First-principles data

We ran SCAN+rVV10 on a sheet of SiSe2 (P-4m2) (2 layers) and found that its hole mass (harmonic mean over directions) is 0.523 m_e.

We ran PBEsol+DMFT on C substituting for O in Ni2SiO4 (Fd-3m) (12.5% C) and found that its largest lasting moment of a d shell in the paramagnet is 1.879 μB and its largest instantaneous moment of a d shell is 1.911 μB.

We ran r2SCAN+SOC on Li incorporated on the Ga sublattice ($\mathrm{Li_{Ga}}$) in Zr-Au-Ga compound ZrAuGa$_2$ (No. 123) (1 of 16 replaced) and found that its density of states within about 0.4 eV of the Fermi level is 0.386 states/eV per atom.

We ran GGA-PBEsol on Na incorporated on the In sublattice ($\mathrm{Na_{In}}$) in wurtzite InAs (No. 186) (1 of 18 replaced) (remark: doubtful: the moment doesn't fit the electron count, so bands are partly filled on this k-mesh) and found that its calculated gap between filled and empty levels is 0.000 eV.